First-principles data

crystal	space group	system	method	N(E) within ~0.4 eV of E_F [states/eV per atom]
Rh2PdSb	I4/mmm	-	optB88-vdW	0.958
ZrNbCN	P3m1	substitutional Hf on the Zr site (site 3 of 3), 16.7% Hf	HSE06	0.191
InAlAs2	Amm2	Sb substituting for As (next to 1 As), 1 in 18	HSE06	0.283
Ca2Ni2Zn	Immm	-	PBEsol	0.541